Simulation summary

Compound & Symmetry & System & Method & Remark & Result \\
\hline
magnesium cadmium zinc sulfide (Mg2Cd3Zn3S8) & #6 & neutral missing Cd atom (VCd) (site 1 of 3), calculated in a cell of 32 atoms & GGA-PBEsol & doubtful: the moment doesn't fit the electron count, so bands are partly filled on this k-mesh & total spin moment per cell 1.035 Bohr magnetons; maximum spin magnetic moment on a single atom 0.183 Bohr magnetons \\
CaGeO3 perovskite & Pnma & Pd substituting for Ca, 1 in 8 & GGA-PBEsol & - & total spin moment per cell 2 Bohr magnetons; maximum spin magnetic moment on a single atom 1.204 Bohr magnetons \\
AgCu2PS4 & Pmn21 & Pd substituting for Cu, 12.5% Pd & HSE & - & total spin moment per cell 1 Bohr magnetons; maximum spin magnetic moment on a single atom 0.603 Bohr magnetons \\
β-Mg2SiO4 & - & substitutional Na impurity at the Mg site (NaMg) (site 1 of 3), sublattice concentration 1/8 & r2SCAN+D3(BJ) & - & total spin moment per cell 1 Bohr magnetons; maximum spin magnetic moment on a single atom 0.269 Bohr magnetons \\
rubidium sodium manganese oxide (Rb2NaMnO4) & #11 & substitutional Tc impurity at the Mn site (TcMn), sublattice concentration 1/4 & DD-RSH-CAM & doubtful: the run may have ended in a false, metastable or unconverged electronic or spin state & total spin moment per cell 4 Bohr magnetons \\
potassium strontium rhodium hydride (KSrRhH6) & #216 & neutral H self-interstitial (H_i), calculated in a cell of 36 atoms & GGA-PBEsol & - & total spin moment per cell 0.926 Bohr magnetons; maximum spin magnetic moment on a single atom 0.159 Bohr magnetons \\
nickel indium telluride (NiIn2Te4) & #82 & substitutional Fe impurity at the Ni site (FeNi), sublattice concentration 1/5 & r²SCAN & - & total spin moment per cell 11.94 Bohr magnetons; maximum spin magnetic moment on a single atom 3.444 Bohr magnetons \\
scandium aluminum nitride (ScAl3N4) & #38 & neutral missing Al atom (VAl) (site 1 of 2), calculated in a cell of 64 atoms & GGA-PBEsol & - & total spin moment per cell 3 Bohr magnetons; maximum spin magnetic moment on a single atom 0.559 Bohr magnetons \\